Computed values

crystal; case; method; remark; result
glassy InGaZnO4; O atom (neighbours Ga at 1.79 Å (which has 4 O), Zn at 1.91 Å (4 O), Zn at 1.93 Å (4 O)), defect-free quenched configuration #5, spectral broadening 1 eV, measured ZnO peak used as the energy calibration standard; LAK with a full core hole on r2SCAN geometries; "not checked against measurements; a learned potential made the glass"; "σ_peak (O K-edge absorption, 1st of 3 peaks) 0.59 Mb; X-ray absorption cross-section σ at the 2nd of 3 O K-edge peaks 1.00 Mb; σ_abs at the 3rd of 3 O K-edge peaks 1.04 Mb"
amorphous indium gallium oxide with an atomic In:Ga ratio of 3:1; O atom (neighbours Ga at 1.86 Å (which has 4 O), Ga at 1.88 Å (4 O), In at 2.43 Å (6 O)), defect-free quenched configuration #2, spectral broadening 1 eV, measured ZnO peak used as the energy calibration standard; LAK with a full core hole on r2SCAN geometries; "not checked against measurements; a learned potential made the glass"; "σ_peak (O K-edge absorption, 1st of 2 peaks) 1.13 Mb; X-ray absorption cross-section σ at the 2nd of 2 O K-edge peaks 0.61 Mb"